Calculated properties

Compound	Symmetry	Case	Theory	Remark	Result
cubic NaTi2O4	Fd-3m, cubic	-	r²SCAN	-	total magnetic moment per atom 0.11 μ_B/atom
trigonal Ni5As4Te2	P-3m1, trigonal	(0001)-oriented surface, ISPIN = 1	r²SCAN	-	γ_surf 0.05 J m-2
Mn2FeN3	I4/mmm	(001) surface	r²SCAN	on (001), O next to Mn, H to Mn and N	E_a(H2O(g) dissociative adsorption, r2SCAN) 0.01 eV; DFT-r2SCAN reaction barrier for H2O dissociation from the adsorbed molecular precursor 0.41 eV; H2O dissociation TS energy (r2SCAN) 0.01 eV
orthorhombic Mo3GaSi5	Fmm2, orthorhombic	(010)-oriented surface	r²SCAN	-	DFT-r2SCAN adsorption energy of atomic hydrogen -0.19 eV
orthorhombic In2TeO5	Pnma, orthorhombic	-	r²SCAN	-	average volume per atom 12.8 A^3/atom
OsW17S36	Amm2	-	HSE06	-	computed band gap E_g 0.00 eV
hexagonal YAl3	P63/mmc, hexagonal	elements: metals	r²SCAN	-	lowest antisite pair formation energy 3.28 eV
monoclinic GdBi23Cu8O48	C2, monoclinic	-	r2SCAN+U	-	average volume per atom 14.9 A^3/atom
trigonal AlGeSe	P-3m1, trigonal	-	r2SCAN+rVV10	-	average volume per atom 24.1 A^3/atom
triclinic Li5Ag3Be4F16·4H2O	P1, triclinic	-	r²SCAN	-	bulk modulus B_0 25 GPa
tetragonal Nd5Zn4Cl2	I4/mmm, tetragonal	-	r2SCAN+rVV10	4f levels left out	computed band gap E_g 0.00 eV
HfTa2C3	C2/m	-	r²SCAN	-	ρ 13.87 g/cm3; formation energy with respect to competing phases -2 meV per atom; cohesive energy E_c 8.37 eV per atom; DOS at the Fermi level 0.25 per eV per atom
ThAuH	Cmcm	(111) surface	r²SCAN	-	work function φ 3.58 eV
monoclinic Hg2(HF)(OH)2F2	P21, monoclinic	-	r2SCAN+rVV10	-	average volume per atom 11.9 A^3/atom
rhombohedral Y3N2F3	R-3m, rhombohedral	-	r²SCAN	-	total magnetic moment per atom 0.00 μ_B/atom
KNa2NbS4	P-421c	-	r2SCAN+rVV10	-	splitting between the lowest and next conduction bands at the conduction band minimum 0.03 eV; minimum splitting between the top two valence bands near the VBM 0.09 eV; lowest hole effective mass in any crystal direction 1.84 m0; hole effective mass in the heaviest direction 2.68 m0; magnitude of the exchange splitting of the valence band edge 0.00 eV; energy separation between the highest and second-highest valence bands at the VBM k-point 0.09 eV
orthorhombic ordered GaSb0.125As0.875	Pmm2, orthorhombic	-	r²SCAN	-	total magnetic moment per atom 0.00 μ_B/atom
rhombohedral HfTa2Nb2W12Os2	R-3m, rhombohedral	(0001)-oriented surface	r²SCAN	-	γ_surf 2.96 J m-2
elpasolite Cs2NaCeF6	-	vacancy: Na	r2SCAN, with the LDA for the positron, unrelaxed	-	sodium vacancy positron lifetime 235 ps
orthorhombic BaYCuTe3	Cmcm, orthorhombic	-	r²SCAN	-	ρ 5.90 g/cm3; formation energy with respect to competing phases -29 meV per atom; cohesive energy E_c 4.29 eV per atom
rhombohedral SrCdS2	R-3m, rhombohedral	-	G₀W₀@r2SCAN (with r2SCAN's spin-orbit coupling added)	-	computed smallest direct gap from G0W0 with spin-orbit coupling 3.63 eV; smallest vertical gap minus band gap by single-shot GW including spin-orbit effects 0.09 eV
tetragonal Li2BaAl2O2N2	P4/m, tetragonal	-	r²SCAN	-	ΔE_f -1.75 eV per atom
tetragonal CaThTe2	P4/mmm, tetragonal	-	HSE06	-	computed band gap E_g 0.00 eV
C14 HfAl2	P63/mmc, hexagonal	-	r²SCAN	-	average volume per atom 17.0 A^3/atom
tetragonal Ba4Sb6O19	I41/amd, tetragonal	-	HSE06	-	computed smallest direct gap 2.08 eV
monoclinic Eu2CBi	Cc, monoclinic	-	r2SCAN+rVV10	-	ρ 8.16 g/cm3; formation energy with respect to competing phases 70 meV per atom; cohesive energy E_c 4.48 eV per atom; DOS at the Fermi level 0.18 per eV per atom
monoclinic Mg3Co3(AsO4)4	P21/c, monoclinic	-	r2SCAN+U	-	elastic shear modulus 40 GPa; tensile modulus 100 GPa
orthorhombic Zn2Ge3O8	Cmc21, orthorhombic	(021)-oriented surface	r²SCAN	may be polar	γ_surf 1.25 J m-2
monoclinic Al8SnO14	C2/m, monoclinic	-	r²SCAN	-	average volume per atom 10.1 A^3/atom
tetragonal NaLiMg2Sb2O8	I-4, tetragonal	-	r²SCAN	-	ΔE_f -2.11 eV per atom
rhombohedral PbSnP4N8	R3m, rhombohedral	(10-14)-oriented surface	r2SCAN+rVV10	may be polar	γ_surf 1.69 J m-2
Pd4Cu5Zn	R3m	-	r²SCAN	-	average volume per atom 13.0 A^3/atom